Simulation summary

According to r2SCAN+rVV10, K2LiVS4 (Fddd) (+1% biaxial strain in the (001) plane) has a calculated bandgap of 1.8 eV.